Calculated properties

According to r²SCAN, Mn3P4 (space group C2/m) has a mean Mn Bader volume of 9.7 Å3 and a mean P Bader volume of 16.5 Å3.

At the r²SCAN level, orthorhombic BaGa2B2O7 (space group Cmcm) shows a mean Ba Bader volume of 24.0 Å3, a mean Ga Bader volume of 8.4 Å3, a mean B Bader volume of 1.5 Å3 and a mean O Bader volume of 15.0 Å3.

According to r²SCAN, tetragonal Ba2MgAg3Ga4 (space group P-4m2) has a mean Ba Bader volume of 27.2 Å3, a mean Mg Bader volume of 8.6 Å3, a mean Ag Bader volume of 25.6 Å3 and a mean Ga Bader volume of 25.0 Å3.

At the r²SCAN+U level, rhombohedral Cs3Ac3PuO8 (space group R-3m) shows a mean Cs Bader volume of 34.6 Å3, a mean Ac Bader volume of 23.6 Å3, a mean Pu Bader volume of 17.1 Å3 and a mean O Bader volume of 17.9 Å3.

At the r²SCAN+rVV10 level, monoclinic C11H11FN2O (space group P2_1) shows a mean C Bader volume of 9.5 Å3, a mean H Bader volume of 6.0 Å3, a mean O Bader volume of 16.4 Å3, a mean N Bader volume of 13.2 Å3 and a mean F Bader volume of 16.4 Å3.

At the r²SCAN level, rhombohedral GaZr2(PO4)3 (space group R-3c) shows a mean Ga Bader volume of 25.6 Å3, a mean Zr Bader volume of 10.0 Å3, a mean P Bader volume of 2.8 Å3 and a mean O Bader volume of 17.0 Å3.

According to r²SCAN, cubic MgZrRuIr (space group F-43m) has a mean Mg Bader volume of 5.0 Å3, a mean Zr Bader volume of 12.4 Å3, a mean Ru Bader volume of 21.5 Å3 and a mean Ir Bader volume of 25.5 Å3.

According to r²SCAN, Sc3Ni8In (space group R3m) has a mean Sc Bader volume of 10.5 Å3, a mean Ni Bader volume of 13.9 Å3 and a mean In Bader volume of 17.3 Å3.

At the r²SCAN level, MoSi (space group Pnma) shows a mean Mo Bader volume of 14.9 Å3 and a mean Si Bader volume of 13.0 Å3.

According to r²SCAN, Zr2Ni6Si (space group C2/m) has a mean Zr Bader volume of 12.8 Å3, a mean Ni Bader volume of 12.7 Å3 and a mean Si Bader volume of 12.7 Å3.

At the r²SCAN level, tetragonal CaZnGa6 (space group P4/mmm) shows a mean Ca Bader volume of 15.1 Å3, a mean Zn Bader volume of 15.8 Å3 and a mean Ga Bader volume of 20.4 Å3.

According to r²SCAN, orthorhombic LiPd6Be5 (space group Immm) has a mean Li Bader volume of 2.6 Å3, a mean Pd Bader volume of 19.9 Å3 and a mean Be Bader volume of 2.5 Å3.

At the r²SCAN level, triclinic Nb2P4O15 (space group P-1) shows a mean Nb Bader volume of 9.5 Å3, a mean P Bader volume of 2.8 Å3 and a mean O Bader volume of 16.9 Å3.

According to r²SCAN, orthorhombic Li2MgGeO4 (space group Pmn2_1) has a mean Li Bader volume of 3.0 Å3, a mean Mg Bader volume of 5.1 Å3, a mean Ge Bader volume of 7.8 Å3 and a mean O Bader volume of 16.7 Å3.

At the r²SCAN+rVV10 level, LaRhSb (space group P63/mmc) shows a mean La Bader volume of 22.3 Å3, a mean Rh Bader volume of 24.3 Å3 and a mean Sb Bader volume of 27.8 Å3.

At the r²SCAN level, tetragonal YSc2InO (space group P4/mmm) shows a mean Y Bader volume of 16.5 Å3, a mean Sc Bader volume of 13.3 Å3, a mean In Bader volume of 39.0 Å3 and a mean O Bader volume of 12.6 Å3.

At the r²SCAN+rVV10 level, monoclinic AlSBr (space group C2/m) shows a mean Al Bader volume of 5.3 Å3, a mean S Bader volume of 33.7 Å3 and a mean Br Bader volume of 38.7 Å3.

At the r²SCAN level, La6Ag2In (space group Immm) shows a mean La Bader volume of 31.4 Å3, a mean Ag Bader volume of 30.9 Å3 and a mean In Bader volume of 42.5 Å3.

According to r²SCAN+rVV10, LiCa2CeTe4 (space group P2/m) has a mean Li Bader volume of 4.6 Å3, a mean Ca Bader volume of 14.7 Å3, a mean Ce Bader volume of 22.4 Å3 and a mean Te Bader volume of 49.1 Å3.

At the r²SCAN+rVV10 level, rhombohedral Y3In3TiS8 (space group R-3m) shows a mean Y Bader volume of 14.3 Å3, a mean In Bader volume of 27.0 Å3, a mean Ti Bader volume of 9.4 Å3 and a mean S Bader volume of 29.4 Å3.

At the r²SCAN level, tetragonal NbW7 (space group P4/mmm) shows a mean Nb Bader volume of 13.3 Å3 and a mean W Bader volume of 16.5 Å3.

At the r²SCAN+rVV10 level, Ca2TeS (space group R-3m) shows a mean Ca Bader volume of 14.0 Å3, a mean Te Bader volume of 45.2 Å3 and a mean S Bader volume of 35.3 Å3.

At the r²SCAN level, tetragonal Sr2CuRhO6 (space group I4/m) shows a mean Sr Bader volume of 15.4 Å3, a mean Cu Bader volume of 7.9 Å3, a mean Rh Bader volume of 9.7 Å3 and a mean O Bader volume of 11.9 Å3.

At the r²SCAN+rVV10 level, triclinic C4H6N4O3S2 (space group P-1) shows a mean C Bader volume of 7.8 Å3, a mean H Bader volume of 4.1 Å3, a mean O Bader volume of 17.9 Å3, a mean N Bader volume of 14.3 Å3 and a mean S Bader volume of 14.2 Å3.